Computed values

crystal & symmetry & system & functional & mean lattice thermal conductivity in r2SCAN at 300 K [W/(m K)] & lattice thermal conductivity in its worst direction at 300 K by the Boltzmann equation in r2SCAN [W/(m K)] & ratio of the best direction's lattice thermal conductivity to the worst's at 300 K by the Boltzmann equation in r2SCAN & mean width of the phonons, as a share of their frequency, at 300 K by the Boltzmann equation in r2SCAN [%] & share of the lattice thermal conductivity that is tunnelling between modes at 300 K by the Boltzmann equation in r2SCAN [%] \\
\hline
Ra$_2$SiO$_4$ & No. 62 & temperature: 300 & Boltzmann equation in r2SCAN & 1.14 & 0.98 & 1.32 & 4.5 & 21 \\